Calculated properties

zirconium vanadium manganese germanide (Zr₂VMnGe₂) in No. 115; r2SCAN; E_f: -0.7 eV/atom
zinc cobalt selenide (Zn₃CoSe₄) in No. 115; r2SCAN; E_f: -0.7 eV/atom
Sc₄Zr₂Ti₃Al₁₉ intermetallic in No. 47; r2SCAN; E_f: -0.5 eV/atom
niobium lead carbide (Nb₂Pb₂C) in No. 164; r2SCAN; E_f: -0.2 eV/atom
SrMg6Zn3 in P21/m; r2SCAN; E_f: -0.1 eV/atom
cobalt scandium aluminum oxide (Co₂ScAl₃O₈) in No. 166; r²SCAN+U; E_f: -2.9 eV/atom
CaScHf2ON3 in P4/nmm; PBEsol; E_f: -2.2 eV/atom
lanthanum protactinium oxide (LaPaO₄) in No. 166; PBEsol; E_f: -3.8 eV/atom
Sr₄GeTe₂ in No. 122; r²SCANh; E_f: -1.4 eV/atom
Fe3C-type Pt₃Si; r2SCAN; E_f: -0.5 eV/atom [experiment: Pt3Si (phase not stated): formation enthalpy = -211 kJ/mol (298 K)]
zinc beryllium nitride (ZnBe₂N₂) in No. 164; r2SCAN; E_f: -0.7 eV/atom
palladium chloride (Pd₃Cl₈) in No. 166; r2SCAN; E_f: -0.6 eV/atom
WSb6O12 in R-3; r2SCAN; E_f: -1.5 eV/atom
Pd₅Na₂GeI₂Br₂ in No. 139, NSP calculation; r²SCAN+rVV10; E_f: -0.7 eV/atom
GaInSeS₂ in No. 166; HSE06+D3; E_f: -0.7 eV/atom
NbCuAg in P-6m2; r2SCAN; E_f: 0.2 eV/atom